| Compound | Case | Theory | Remark | Shortest bond from adsorbate C to surface Ru [Å] | Longest C-C bond length within the adsorbate [Å] | Longest C-H bond length within the adsorbate [Å] |
|---|---|---|---|---|---|---|
| CCHCCHC adsorbed on Ru(0001) precovered with 9.8 O per nm² | 1.02 nm² cell | rev-vdW-DF2 | the layer rearranges into a higher form than its reference, and a lower one may exist | 1.99 | 1.48 | 1.10 |